Computed values

When MoPd3 (Pmm2) is calculated with HISS, the theoretical band-gap energy is 0.00 eV.